Computed values

hexagonal barium monoferrite (P63, #173) | r²SCAN, an upper bound | potential well depth ΔE of the polar state 2.7 meV/atom | ferroelectric switching barrier 2.7 meV/atom